DFT results

formula & symmetry & case & theory & remark & result \\
\hline
Hf2CdC & R-3m & - & PET-OMat-S (machine-learned potential) & without LO-TO splitting & highest optical phonon frequency at Γ 595 cm^-1 \\
monoclinic Mg$_2$HfO$_4$ & C2/m & (100) biaxial strain, ε = -0.75% & DFT-r2SCAN & without LO-TO splitting & highest optical phonon frequency at Γ 741 cm^-1 \\
B11 TiAu & - & +0.8% [001] uniaxial strain & DFT-r2SCAN & - & DOS within ~0.2 eV of E$_F$ 0.500 states/eV per atom; Fermi velocity averaged over the Fermi surface 4.474 10⁵ m/s; total energy per atom referenced to zero strain 0.399 meV/atom; uniaxial stress (+ tensile, − compressive) 0.934 GPa \\
MgZn5Te6 & P3m1 & - & DFT-r2SCAN & - & CBM effective mass 0.13 m_0 \\